Simulation summary

Crystal  System  Theory  Remark  Isotropic ²⁷Al hyperfine coupling a [MHz]  Axial ²⁷Al hyperfine coupling b (A∥ = a + 2b) [MHz]
corundum (aluminum(III) oxide)  $\mathrm{Ge_{Al}}$–$\mathrm{C_{Al}}$ center, charge -1, spin 1/2, about C3 symmetry, nucleus: Al with 6 O at 1.89 to 1.94 Å, 2.95 Å from the atom with the most spin  r2SCAN on HSE06 geometries  this charge is never the stable one; the isotropic part lacks core polarization  -12.8  1.00